Computed values

C13H15CuN3O6S (P-1) | r²SCAN+rVV10 | Bader volume averaged over N sites 12.7 Å^3 | Bader volume averaged over H sites 4.7 Å^3 | Bader volume averaged over Cu sites 10.4 Å^3 | Bader volume averaged over C sites 9.2 Å^3 | Bader volume averaged over O sites 17.6 Å^3 | Bader volume averaged over S sites 5.1 Å^3
Ge4IrNi3Y2 (P-4m2, tetragonal) | r2SCAN | Bader volume averaged over Y sites 14.9 Å^3 | Bader volume averaged over Ni sites 14.3 Å^3 | Bader volume averaged over Ir sites 21.7 Å^3 | Bader volume averaged over Ge sites 16.8 Å^3
AgSrZn2 (Pmn2_1, orthorhombic) | r2SCAN | Bader volume averaged over Sr sites 21.5 Å^3 | Bader volume averaged over Ag sites 26.0 Å^3 | Bader volume averaged over Zn sites 22.3 Å^3
Ag6Au5Sn (Immm) | r2SCAN | Bader volume averaged over Ag sites 16.3 Å^3 | Bader volume averaged over Au sites 19.6 Å^3 | Bader volume averaged over Sn sites 18.6 Å^3
AlCuIrMg3Y3 (P-6, hexagonal) | r2SCAN | Bader volume averaged over Y sites 17.5 Å^3 | Bader volume averaged over Mg sites 8.7 Å^3 | Bader volume averaged over Ir sites 39.8 Å^3 | Bader volume averaged over Cu sites 39.5 Å^3 | Bader volume averaged over Al sites 40.5 Å^3
BiFrRa (Pnma, orthorhombic) | r²SCAN+rVV10 | Bader volume averaged over Fr sites 50.2 Å^3 | Bader volume averaged over Ra sites 39.7 Å^3 | Bader volume averaged over Bi sites 68.6 Å^3
N4TaY3 (Cmmm, orthorhombic) | r2SCAN | Bader volume averaged over Y sites 12.8 Å^3 | Bader volume averaged over Ta sites 11.8 Å^3 | Bader volume averaged over N sites 13.9 Å^3
monoclinic germanium arsenide (C2/m, monoclinic) | r²SCAN+rVV10 | Bader volume averaged over Ge sites 19.6 Å^3 | Bader volume averaged over As sites 27.5 Å^3
AuZn5Zr4 (C2/m, monoclinic) | r2SCAN | Bader volume averaged over Zr sites 16.4 Å^3 | Bader volume averaged over Au sites 24.2 Å^3 | Bader volume averaged over Zn sites 17.8 Å^3
Rh5WZn4 (P4/mmm, tetragonal) | r2SCAN | Bader volume averaged over W sites 14.0 Å^3 | Bader volume averaged over Rh sites 16.0 Å^3 | Bader volume averaged over Zn sites 10.4 Å^3
S3SnZr (P2_1/m, monoclinic) | r²SCAN+rVV10 | Bader volume averaged over Zr sites 12.8 Å^3 | Bader volume averaged over Sn sites 22.2 Å^3 | Bader volume averaged over S sites 28.4 Å^3
Br6Fr2KSb (Fm-3m, cubic) | r²SCAN+rVV10 | Bader volume averaged over Fr sites 48.7 Å^3 | Bader volume averaged over K sites 19.3 Å^3 | Bader volume averaged over Sb sites 19.5 Å^3 | Bader volume averaged over Br sites 43.2 Å^3